Calculated properties

crystal; symmetry; system; theory; mean distance to the nearest neighbour [Å]; distance between the film's outermost nuclei [Å]; shortest distance between two atoms [Å]
VCoSi; Pnma, #62; (0 1 0) face, slab thickness = 7.1 Å; DFT (PBE); 2.302; 5.773; 2.218
ordered WGe0.5Si1.5; Amm2, #38; (0 1 0) face, slab thickness = 9.1 Å; DFT (PBEsol); 2.529; 7.367; 2.491
Ga2NP; Pmn21, #31; (1 0 0) face, slab thickness = 3.5 Å; DFT (PBEsol); 1.946; 2.721; 1.834
IrPtGeSi; P21/m, #11; (0 1 0) face, slab thickness = 5.4 Å; DFT (PBEsol); 2.376; 3.690; 2.330